crystal & system & theory & remark & result \\
\hline
dissociation of adsorbed Al(CH$_3$)ClI into adsorbed Al(CH$_3$)I and Cl on the Al/Sc-terminated Al$_3$Sc(111) surface & - & r2SCAN+rVV10//rev-vdW-DF2 & this method puts whole depositions too far uphill & reaction energy at infinite separation of the adsorbed species 0.00 eV \\
the reaction CH2CH(CH2)O* + O* → CH2CH(CH)O* + OH* on Mo(321) & - & rev-vdW-DF2 & not checked against measurements & reaction energy at infinite separation of the adsorbed species 0.57 eV \\
MeCp–SiI$_3$ bond cleavage in adsorbed cyclo[C(CH$_3$)(SiI$_3$)CHCHCHCH] on Si-terminated PtSi(011) (both fragments adsorbed, axes b < a < c) & - & RPBE//rev-vdW-DF2 & not checked against measurements; a pose with a barely broken bond is lower & reaction energy at infinite separation of the adsorbed species -0.92 eV \\
reaction Ru(Me-amd)* + O* → Ru(CH3NC(CH3)NCH2)* + OH* on Ru(10-15) & Me-amd: N,N'-dimethylacetamidinate & rev-vdW-DF2 & this method puts whole depositions too far uphill & reaction energy at infinite separation of the adsorbed species 0.11 eV \\
transfer of one hydrogen atom from adsorbed Mo(NH)I$_2$ to the Mo/N-terminated β-Mo$_2$N(001) surface to leave adsorbed MoNI$_2$ & - & rev-vdW-DF2 & this method puts whole depositions too far uphill; the program warned about an electronic state & reaction energy at infinite separation of the adsorbed species -0.08 eV \\
direct dissociation of CH* to adsorbed C and adsorbed H over Ir(211) & - & rev-vdW-DF2 & not checked against measurements & reaction energy at infinite separation of the adsorbed species 0.05 eV \\
SiOₓ glass (x = 1.75, simulated as Si$_{40}$O$_{70}$) & reaction Si-Si + H2O → Si-OH + H-Si of one molecule with one Si-Si bond, lowest among the bonds of this kind examined & r2SCAN on r2SCAN+rVV10 geometries & the same calculation in r2SCAN+rVV10 missed its lab check on reaction energies; the glass is a bond-switching model & E(product) − E(empty glass) − E(free molecule) -0.56 eV \\
reaction Al(C2H5)(dmap)* → Al(dmap)* + C2H5* on Al-terminated θ-CuAl2(001) & dmap: 1-dimethylamino-2-propoxide & RPBE//rev-vdW-DF2 & this method puts whole depositions too far uphill & reaction energy at infinite separation of the adsorbed species 0.17 eV \\
amorphous Al$_2$O$_3$ surface with an OH density of 7.2 nm⁻² & reaction O-H* + B2H6 → O-B2H5* + H2, slab cell with a surface area of 1.11 nm² & optB88-vdW//r2SCAN+rVV10 & not checked against measurements; one patch of a glass that a learned potential made; other bonds change too; the slab has a lower form & E(adsorbed products) − E(separated reactants) -0.84 eV; overall reaction energy, separated reactants to separated products -0.71 eV; E$_{des}$ of the gaseous product 0.13 eV \\
the reaction CCCC* → CCC* + C* on Al-terminated Al3Ta(110) & - & r2SCAN+rVV10//rev-vdW-DF2 & not checked against measurements & reaction energy at infinite separation of the adsorbed species -0.81 eV \\
β-Si$_3$N$_4$(0001) with a mixed termination of 6.0 NH$_2$ nm⁻² and 6.0 NH nm⁻² & etch step (*N)2GeF2 + H2O(g) → (*N)GeF2(OH) + *NH (H2O breaking the Ge-N back bond; once the site has reacted with 1 HF; Ge in place of the reacting Si atom; the site also has a dative bond to *NH2), 1.50 nm² slab model & r2SCAN+rVV10 & not checked against measurements; other bonds change too & relative energy of the product at the best site found (separated reactants as zero) -0.60 eV \\
the reaction NH* → H* + N* on Si-terminated C49-TiSi2(021) (axes a < c < b) & - & optB88-vdW//rev-vdW-DF2 & not checked against measurements & reaction energy at infinite separation of the adsorbed species -0.07 eV \\
C$_2$H$_4$(ads) → CH$_2$CH(ads) + H(ads) on Rh(111) at a C precoverage of 4.0 nm⁻² & lateral cell area: 1.01 nm² & rev-vdW-DF2 & not checked against measurements & reaction energy at infinite separation of the adsorbed species 0.15 eV \\
reaction Al(C2H5)(acac)* → Al(acac)* + C2H5* on Al-terminated RuAl(100) & acac: acetylacetonate & RPBE//rev-vdW-DF2 & this method puts whole depositions too far uphill & reaction energy at infinite separation of the adsorbed species 0.71 eV \\
amorphous SiO$_2$ surface with an OH density of 4.1 nm⁻² & reaction [C4H7O2]* + HfCl4 → Cl* + [C4H7O2]HfCl3 at a full inhibitor layer of butanoic acid (bound by nPrCOOH + OH* → C4H7O2* + H2O; 3.4 per nm²), slab cell with a surface area of 1.45 nm² & ωB97M-V//r2SCAN+rVV10 & not checked against measurements; one patch of a glass that a learned potential made; the slab has a lower form & E(adsorbed products) − E(separated reactants) -1.37 eV \\
reaction Ti(CH3)2Cp2* → Ti(cyclo[CCHCHCHCH])(CH3)2(Cp)* + H* on Al-terminated Al3Ti(110) & - & rev-vdW-DF2 & this method puts whole depositions too far uphill & reaction energy at infinite separation of the adsorbed species 0.04 eV \\